Computed values

At the HSE06 level, antifluorite K2O in Fm-3m shows a computed VBM–CBM gap of 3.15 eV. According to r2SCAN, a neutral Ga vacancy in BaAuGa in P213 (Ga-rich) has an E<sub>form</sub> of 2.10 eV. At the HSE06 level, monoclinic Zn<sub>2</sub>As<sub>2</sub>O<sub>7</sub> in C2/m shows a computed VBM–CBM gap of 4.16 eV. At the r2SCAN+rVV10 level, W5Se2 in I4/mmm shows a formation enthalpy of 0.06 eV per atom. At the r2SCAN level, trigonal HgPt<sub>15</sub>Si<sub>24</sub> in P3m1 shows a mean atomic volume of 16.2 Å^3/atom. According to an optimally tuned hybrid (PBE-based, with a spin-orbit correction), anti-Ruddlesden–Popper Ca<sub>4</sub>As<sub>2</sub>O has a computed direct–fundamental bandgap difference (optimally tuned hybrid functional) of 0.27 eV. At the r2SCAN level, alpha-MnAs in P6<sub>3</sub>/mmc shows a net magnetic moment μ of 1.83 μB per atom. As measured, it has a saturation moment per atom of 1.7 μB (NiAs type, 0 K). At the r2SCAN level, monoclinic Ti<sub>7</sub>Zr<sub>5</sub>O<sub>24</sub> in Pc shows a volumetric mass density of 5.05 g/cm^3, a formation energy with respect to competing phases of 13 meV per atom and a cohesive energy per atom of 7.08 eV per atom.